First-principles data

Q: What does DD-r²SCAN give for the point defect V_Ga in InGaZnO₄ (IGZO) (P2/m) (ordered-cation model, N↑ − N↓ equivalent to 1 μB at q = 0 and 0 μB at q = -1) (remark: one charge is never the lowest (negative U); the same atoms are lower as another defect; from an extrapolated curve; such barriers missed their lab check, and real ones can be far lower)?
A: The classical hole trapping barrier from configuration-coordinate potential energy curves, defect charge -1 before capture is 0.21 eV.

Task: estimate the hybrid DFT (HSE06) result for the point defect C_Si in quartz (silica) (P3₂21) (charge +1, spin 1/2, about C1 symmetry, nucleus: C with 3 O at 1.27 to 1.28 Å, part of the defect, 2.48 Å from the atom with the most spin).
Answer: principal ¹³C hyperfine coupling constant of smallest magnitude -0.85 MHz, ¹³C hyperfine tensor eigenvalue with the second-largest absolute value -1.06 MHz, ¹³C hyperfine principal value Azz (largest in magnitude) 2.19 MHz and core spin-polarisation contribution to the ¹³C Fermi contact term -0.01 MHz